With r2SCAN+rVV10, we obtain for the (10$\bar{1}$0) surface of CoSn$_8$ intermetallic [P$\bar{6}$2m, hexagonal] (20.8 Å thick) a N(E) within ~0.2 eV of E$_F$ of 0.510 states/eV per atom. With DFT (PBEsol), we obtain for In$_4$NAs$_2$Sb [Cm, monoclinic] a calculated E$_g$ of 0.00 eV. With HSE06 hybrid DFT, we obtain for a substitutional Pd impurity at the Ni site (PdNi) (5-fold site) in SrNi$_2$Ga$_2$ intermetallic [Cmme, orthorhombic] (sublattice concentration 1/12) a ΔE$_{sub}$ of -1.16 eV. Calculations on the (11$\bar{2}$0) surface of AlNbCN [P3m1, trigonal] (9.7 Å thick) with r2SCAN meta-GGA yield a surface energy σ of 1.57 J m⁻².